According to WC, cubic PbTiO3 in Pm-3m (started as Pmmm) (remark: doubtful: it includes the strain energy of another functional's geometry) has an energy difference ΔE with respect to the P4mm phase of -5.44 meV atom⁻¹.